r2SCAN meta-GGA gives PdPt$_9$(0001) [P$\bar{6}$m2, #187] a surface energy per unit area of 1.57 J m-2.
r²SCAN+rVV10 gives LaAl$_3$Te$_6$ [Cc, #9] a formation energy per atom of -0.81 eV atom⁻¹.
r2SCAN meta-GGA gives Ba$_2$C [C2/m, #12] a net magnetic moment μ of 0.00 μ_B/atom.
Experiment gives Hg0.25Cd0.75Te (alloy, F-43m) an optical gap of 1.15 eV (film, electrodeposited as x = 0.72, annealed at 300 C with Hg loss, optical absorption). G0W0 with spin-orbit coupling gives ordered Hg$_{0.25}$Cd$_{0.75}$Te [P$\bar{4}$3m, #215] a theoretical electronic band gap of 0.97 eV.
Experimentally, Sb2S3 (Pnma) has a smallest direct gap of 1.72 eV (single crystal, optical absorption). r²SCAN+rVV10 predicts that Sb$_2$S$_3$ [R$\bar{3}$m, #166] has a theoretical min. direct gap of 0.54 eV.
r²SCAN+rVV10 predicts that BiMg$_3$O$_5$ [P$\bar{1}$, #2] has a theoretical min. direct gap of 0.14 eV.
r²SCAN+rVV10 predicts that Mg$_5$P$_2$Te$_2$ [P2$_1$/m, #11] has a D$_{calc}$ of 3.24 g/cc, an energy above the lowest-energy combination of other phases of 71 meV atom⁻¹ and an atomisation energy per atom of 3.19 eV atom⁻¹.
r2SCAN meta-GGA predicts that TiW$_6$Fe [R$\bar{3}$m, #166] has a largest site-resolved magnetic moment of 2.57 μ_B, a magnetic polarization J of 0.18 T, a magnitude of the spin polarization at the Fermi level of 21 % and an energy of the lowest non-ferromagnetic order relative to the ferromagnetic state of 95 meV per magnetic atom.
r²SCAN+rVV10 gives InGa3S6 [C2/m] a net magnetic moment μ of 0.00 μ_B/atom.
r2SCAN meta-GGA gives PtSi$_2$O$_6$ [P4$_2$/mnm, #136] a mean atomic volume of 8.8 Å³ per atom.
r²SCAN+rVV10 gives 2H-SnS$_2$ a ΔE$_{vac}$ across an isolated layer of 0.00 eV.
r2SCAN meta-GGA predicts that the (01-12) surface of Cr2(CN2)3 [R-3c] has a surface energy per unit area of 0.72 J m-2.
r2SCAN meta-GGA predicts that BaHgGe$_2$O$_6$ [P4$_2$/n, #86] has a formation energy per atom of -1.79 eV atom⁻¹.
r2SCAN meta-GGA predicts that ZrFeP [P$\bar{6}$2m, #189] has a net magnetic moment μ of 0.00 μ_B/atom.
r2SCAN meta-GGA predicts that Zr$_3$Al$_2$ [P4$_2$/mnm, #136] has a K$_0$ of 111 GPa.
r2SCAN meta-GGA predicts that a (011)-oriented LiBaLaTeS2 surface [Pnma] has a surface energy per unit area of 0.43 J m-2.